Computed values

## ZrVSb (I4/mmm, #139), (100) surface plane, 8.0 Å thick film
PBEsol+DMFT results
calculated band gap: 0.00 eV

## GdAl, (110) film, about 8 Å thick, with Mg for the outermost Al
DFT (r2SCAN) results
calculated band gap: 0.00 eV

## La3NTeSe (P21/m, #11)
hybrid DFT (HSE06) results
calculated band gap: 0.00 eV

## Y2Pt6Si (C2/m, #12), (100) surface plane, 9.3 Å thick film
hybrid DFT (HSE06) results
calculated band gap: 0.00 eV